{"formula": "cubic PbCO3 (lead carbonate)", "sg": "P213", "xc": "r2SCAN with spin-orbit coupling", "VB-edge spin splitting Δ_v from r2SCAN [meV]": 3, "r2SCAN spin splitting at the conduction band minimum [meV]": 86, "Rashba coupling strength α_R at the bottom of the conduction band in r2SCAN [eV Å]": 0.58, "proportion of conduction band edge spin polarization along one axis, r2SCAN meta-GGA [%]": 33, "overall proportion of CBM spin polarization along one axis from r2SCAN [%]": 33}
{"formula": "hexagonal BiTeF", "sg": "P63mc", "xc": "r2SCAN with spin-orbit coupling", "VB-edge spin splitting Δ_v from r2SCAN [meV]": 240, "r2SCAN spin splitting at the conduction band minimum [meV]": 775, "valley splitting Δ_v of the valence band edge at the r²SCAN level [meV]": 0.000}
{"formula": "cubic P2Se3 (diphosphorus triselenide)", "sg": "I213", "xc": "r2SCAN with spin-orbit coupling", "VB-edge spin splitting Δ_v from r2SCAN [meV]": 93, "r2SCAN spin splitting at the conduction band minimum [meV]": 34, "valley splitting Δ_v of the valence band edge at the r²SCAN level [meV]": 0.000}
{"formula": "orthorhombic Cs3AuSn4", "sg": "Imm2", "xc": "r2SCAN with spin-orbit coupling", "VB-edge spin splitting Δ_v from r2SCAN [meV]": 29, "r2SCAN spin splitting at the conduction band minimum [meV]": 20, "Rashba coupling strength α_R at the bottom of the conduction band in r2SCAN [eV Å]": 0.37, "proportion of conduction band edge spin polarization along one axis, r2SCAN meta-GGA [%]": 92, "overall proportion of CBM spin polarization along one axis from r2SCAN [%]": 89}
{"formula": "orthorhombic Mg6PtO8", "sg": "Cmmm", "xc": "r2SCAN with spin-orbit coupling", "VB-edge spin splitting Δ_v from r2SCAN [meV]": 0.000, "r2SCAN Rashba coefficient α_R at the valence band maximum [eV Å]": 0.00, "r2SCAN spin splitting at the conduction band minimum [meV]": 0.000, "Rashba coupling strength α_R at the bottom of the conduction band in r2SCAN [eV Å]": 0.00, "valley splitting Δ_v of the valence band edge at the r²SCAN level [meV]": 0.000}
{"formula": "TlAgCdSe2", "sg": "P2/m", "xc": "r2SCAN with spin-orbit coupling", "VB-edge spin splitting Δ_v from r2SCAN [meV]": 0.000, "r2SCAN Rashba coefficient α_R at the valence band maximum [eV Å]": 0.00, "r2SCAN spin splitting at the conduction band minimum [meV]": 0.000, "Rashba coupling strength α_R at the bottom of the conduction band in r2SCAN [eV Å]": 0.00, "valley splitting Δ_v of the valence band edge at the r²SCAN level [meV]": 0.000}
{"formula": "tetragonal KAuH2", "sg": "I4/mcm", "xc": "r2SCAN with spin-orbit coupling", "VB-edge spin splitting Δ_v from r2SCAN [meV]": 0.000, "r2SCAN Rashba coefficient α_R at the valence band maximum [eV Å]": 0.00, "r2SCAN spin splitting at the conduction band minimum [meV]": 0.000, "Rashba coupling strength α_R at the bottom of the conduction band in r2SCAN [eV Å]": 0.00, "valley splitting Δ_v of the valence band edge at the r²SCAN level [meV]": 0.000}
{"formula": "Cs2PdI4", "sg": "I4/mmm", "xc": "r2SCAN with spin-orbit coupling", "VB-edge spin splitting Δ_v from r2SCAN [meV]": 0.000, "r2SCAN Rashba coefficient α_R at the valence band maximum [eV Å]": 0.00, "r2SCAN spin splitting at the conduction band minimum [meV]": 0.000, "Rashba coupling strength α_R at the bottom of the conduction band in r2SCAN [eV Å]": 0.00, "valley splitting Δ_v of the valence band edge at the r²SCAN level [meV]": 0.000}
{"formula": "BaAlGeH", "sg": "P3m1", "xc": "r2SCAN with spin-orbit coupling", "VB-edge spin splitting Δ_v from r2SCAN [meV]": 22, "r2SCAN Rashba coefficient α_R at the valence band maximum [eV Å]": 0.02, "r2SCAN spin splitting at the conduction band minimum [meV]": 18, "valley splitting Δ_v of the valence band edge at the r²SCAN level [meV]": 0.000}
{"formula": "RbCa2InBr6", "sg": "Amm2", "xc": "r2SCAN with spin-orbit coupling", "VB-edge spin splitting Δ_v from r2SCAN [meV]": 5, "r2SCAN spin splitting at the conduction band minimum [meV]": 8, "Rashba coupling strength α_R at the bottom of the conduction band in r2SCAN [eV Å]": 0.14, "proportion of conduction band edge spin polarization along one axis, r2SCAN meta-GGA [%]": 90, "overall proportion of CBM spin polarization along one axis from r2SCAN [%]": 90, "valley splitting Δ_v of the valence band edge at the r²SCAN level [meV]": 0.000}
{"formula": "rhombohedral ZrI3 (zirconium triiodide)", "sg": "R32", "xc": "r2SCAN with spin-orbit coupling", "VB-edge spin splitting Δ_v from r2SCAN [meV]": 8, "r2SCAN spin splitting at the conduction band minimum [meV]": 18, "valley splitting Δ_v of the valence band edge at the r²SCAN level [meV]": 0.000}
{"formula": "rhombohedral Rb2Ba2BiI3", "sg": "R-3m", "xc": "r2SCAN with spin-orbit coupling", "VB-edge spin splitting Δ_v from r2SCAN [meV]": 0.000, "r2SCAN Rashba coefficient α_R at the valence band maximum [eV Å]": 0.00, "r2SCAN spin splitting at the conduction band minimum [meV]": 0.000, "Rashba coupling strength α_R at the bottom of the conduction band in r2SCAN [eV Å]": 0.00, "valley splitting Δ_v of the valence band edge at the r²SCAN level [meV]": 0.000}